non-crystalline SiO2 carrying 4.1 OH per nm² of surface, C atom (in a molecule with no bond to the surface; bonded to 3 H and C) of intact adsorbed acetic acid, coverage = 0.69/nm2 by PBEsol ΔSCF on r2SCAN+rVV10 geometries (remark: its lab check passed, but had no case like this; one small patch, and a learned potential made the glass; the surface is metastable, as it has a lower form) => C 1s BE (vs. E_vac of the adsorbate-free surface, one-point calibration to experiment) 291.09 eV
(2×2)-O_hcp/Ru(0001) at θ_O = 0.25, C atom (bonded to 2 H and 2 C; one of 2 alike) of intact adsorbed tricarbonyl(1,3-cyclohexadiene)ruthenium, coverage = 0.99/nm2 by r2SCAN ΔSCF on r2SCAN+rVV10 geometries (remark: its lab check passed, but had no case like this) => C 1s core-electron binding energy (CEBE) from E_F on a scale anchored to one measured line 284.67 eV
hydroxyl-terminated α-Al2O3(0001) at a bridging OH coverage of 15.3 nm⁻², C atom (in a molecule with no bond to the surface; bonded to H and 2 O) of intact adsorbed HCOOH, coverage = 0.73/nm2 by PBEsol ΔSCF on r2SCAN+rVV10 geometries (remark: less sure, as electrons probably drifted into a level that the hole pulls down) => C 1s BE (vs. E_vac of the adsorbate-free surface, one-point calibration to experiment) 293.44 eV
p(2×1)-O/Mo(110) (0.5 ML, threefold hollow), C atom (bonded to O, and to 2 Mo of the surface) of intact adsorbed CO, coverage = 0.89/nm2 by r2SCAN ΔSCF on r2SCAN+rVV10 geometries => C 1s core-electron binding energy (CEBE) from E_F on a scale anchored to one measured line 285.23 eV
hydroxylated m-HfO2(-111) with terminal and bridging OH coverages of 2.3 and 2.3 nm⁻², C atom (in C12H27HfO3; bonded to 3 H and C; one of 9 alike) of the adsorbed product of the step O-H* + Hf(OtBu)4 → O-Hf(OtBu)3* + tBuOH, coverage = 0.76/nm2 by PBEsol ΔSCF on r2SCAN+rVV10 geometries (remark: its lab check passed, but had no case like this; the product may have lower forms) => C 1s BE (vs. E_vac of the adsorbate-free surface, one-point calibration to experiment) 290.20 eV